Calculated properties

Task: estimate the r²SCAN on r²SCAN+rVV10 geometries result for one HF molecule in SiO₂ (amorphous, densified) (remark: not checked against measurements; the glass is a bond-switching model; in some cells a lower path may be missing).
Answer: permeation energy barrier ΔE_perm (top of the easiest pathway through the glass, with the free gas as zero), median value for 5 cells 0.72 eV and 5-cell median of the bottleneck energy on the easiest diffusion path through the glass, relative to the most stable site 1.03 eV

Task: estimate the HSE06 on r²SCAN geometries result for the nearest metal to an H on metal at an O vacancy holding one H (charge +1) in amorphous InGaZnO4 of low density (4.75 g/cm³) (remark: such values missed their lab check; a learned potential made the glass).
Answer: mean absolute ⁶⁷Zn quadrupolar coupling constant C_Q over 4 sites where that atom is Zn 24.6 MHz, unsigned ⁶⁷Zn QCC (C_Q), min. over 4 Zn sites 20.2 MHz, maximum magnitude of the ⁶⁷Zn quadrupolar coupling constant C_Q over 4 sites where that atom is Zn 31.4 MHz and standard deviation (1σ) of the magnitude of the ⁶⁷Zn quadrupolar coupling constant C_Q over 4 Zn sites 5.2 MHz

Q: What does r²SCAN+rVV10 give for a free-standing (111) film of 8 cation layers cut from polar orthorhombic (Pca21) HfO2 (polar axis c, with 4 H2O taken up on each face and 1 × (H⁺ taken off on the positive face and H⁺ added on the negative face) per 45 Å² cell) (remark: not checked against measurements)?
A: The cation layer 7–8 spacing change vs. bulk (layer 1 at the positive polar face) is -0.3 %.

Q: What does r²SCAN+rVV10 give for the reaction SiH4(g) + H* → SiH3* + H2(g) (exchange with a surface group; the molecule's Si atom gives one of its own H atoms to the leaving group, and takes the surface's) at a surface Si atom on hydrogen-passivated silicon (001) 2×1 surface at +1.5% strain parallel to the surface (2.44 nm² cell)?
A: The ZPE contribution to the surface reaction barrier Ea, referenced to the adsorbed reactant is -0.12 eV, the ΔZPE of the transition state relative to the separated reactants is -0.08 eV, the change in zero-point energy on adsorption, before reaction is 0.04 eV and the zero-point vibrational energy (ZPVE) correction to the reaction energy between separated reactants and separated products is -0.10 eV.

Task: estimate the LDA + Landauer transport result for the D022 Al3Ti(112) / 7.3 O atoms per nm² / D022 Al3Ti(112) junction (listed from the bottom up, close-packed rows parallel, the two leads aligned) (remark: the same calculation in r2SCAN missed its lab check on sharp joins of pure metals; an idealized interface; its magnetic state is unsure; a lower structure may exist).
Answer: RA_↑ 3.48 fΩ m² and RA_↓ 3.48 fΩ m²

Q: What does DD-r²SCAN give for Cr on Al's site in α-Al2O3 (R-3c) (net spin 1 μB at charge +2 and 2 μB at charge +1)?
A: The offset ΔQ of the potential energy curve minima for charge states +2 and +1 is 1.41 amu^½ Å and the maximum atomic displacement between charge states +2 and +1 is 0.17 Å.

Q: What does DD-PBE0 on HSE06 geometries give for a carbon divacancy (V(C)–V(C)) in 3C-silicon carbide (3C polytype, charge +1, spin 1/2, about Cs symmetry, nucleus: C with 4 Si at 1.87 to 2.02 Å, 3.43 Å from the atom with the most spin, mean of 2 alike)?
A: The isotropic ¹³C hyperfine coupling constant is 37.9 MHz, the axial component b of the carbon-13 hyperfine tensor (A∥ = a + 2b) is 4.48 MHz and the net spin within the atom's Voronoi cell is 0.047 electrons.

Task: estimate the HSE06 (partly with r²SCAN force constants) + T-matrix and Boltzmann transport result for Mg incorporated on the Sn sublattice (Mg(Sn)) in tetragonal rutile tin dioxide (charge -2, no free-carrier scattering, 1e20 defects/cm³) (remark: the same calculation in r2SCAN missed its lab check on dopants that give free carriers; the defect's scattering is probably a little low).
Answer: phonon thermal conductivity normal to the c-axis at room temperature 33.5 W/m·K and lattice thermal conductivity along the c axis at room temperature 47.2 W/m·K